{"compound": "Si0.5Ge0.5(100)-(2×1), with one H on each dimer atom, after replacing 3.3 H per nm² by I", "system": "1.23 nm² cell", "method": "r²SCAN+rVV10", "remark": "one random arrangement of the alloy; this method missed its lab check on level shifts", "ΔV_vac relative to the unmodified surface, referenced to the bulk-like potential in the slab interior [eV]": 0.80}
{"compound": "3C-SiC", "space_group": "F-43m", "system": "interstitial B, charge +3, no free-carrier scattering, 1e20 defects/cm³", "method": "PBEsol (partly with r²SCAN force constants) + T-matrix and Boltzmann transport", "remark": "the same calculation in r2SCAN missed its lab check on dopants that give free carriers; the defect's scattering is probably a little low; may not be converged in the phonon mesh", "lattice thermal conductivity at room temperature with defect scattering from force-constant changes only (defect mass neglected) [W/(m K)]": 338}
{"compound": "AlN", "system": "Ge_{Al}, μ_tot(q = +1) = 0 μB, μ_tot(q = 0) = 1 μB", "method": "HISS", "remark": "one charge is never the lowest (negative U); from an extrapolated curve; such barriers missed their lab check, and real ones can be far lower", "electron capture barrier Eb (classical, CCD, initial charge state q = +1) [eV]": 0.12, "non-radiative electron-capture barrier by Marcus theory, starting from charge state +1 [eV]": 0.13}
{"compound": "bare (110) face of RuAl", "system": "surface Ru atom (bonded to 6 Al and 4 Ru, and to Cl of the adsorbate; 0.1 Å above the adsorbate-free surface's top heavy atom; one of 3 alike) beside reacted GeCl4 (split into ClGe (on Ru) and 3 × Cl (on Al and Ru)), areal coverage of 1.00 per square nanometer", "method": "PBEsol ΔSCF on r²SCAN+rVV10 geometries", "remark": "its lab check passed, but had no case like this; its calibration, in a metal, may not carry over; other products may be lower", "Ru 3d5/2 core-level binding energy relative to EF (calibrated against one experimental peak) [eV]": 278.71}